formula & symmetry & method & remark & formation energy [eV per atom] \\
\hline
BaLa$_{2}$Ag & #99 & HSE & - & -0.1 \\
monoclinic HgNa2SSe3Sn & Cm, No. 8 & HSE & - & -0.7 \\
In$_{2}$GaAlN$_{4}$ & #6 & r²SCAN & - & -0.5 \\
CsTlCu2Br3Cl & P1 & LDA & doubtful: it includes the strain energy of another functional's geometry & -0.9 \\